First-principles data

1. MgRuNiGa(110) surface (F-43m, #216), 8.4 Å film: r2SCAN (remark: doubtful) density of states within about 0.2 eV of the Fermi level 0.712 states/eV per atom